Computed values

GaZnZr4C2 (P-6m2, no. 187), (11-20)-oriented surface, thickness t = 8.2 Å by LDA (remark: doubtful: it includes the strain energy of another functional's geometry) => surface energy 1.96 J m⁻²
Mg2PN3 (Cmc21), Y substituting for Mg, 1 in 16 by N12 => total spin magnetic moment of the cell 1 μ_B
KRbCs4Sb2 (P-6m2, no. 187), neutral antimony vacancy (next to 8 Cs and 3 Rb), supercell of 32 atoms by PBEsol (remark: doubtful: the moment doesn't fit the electron count, so bands are partly filled on this k-mesh) => calculated occupied-unoccupied gap 0.000 eV
bromine chloride (Cmcm, no. 63), neutral bromine vacancy, 32-atom host supercell, Br-rich regime by r2SCAN+D3(BJ) => energy of formation 0.93 eV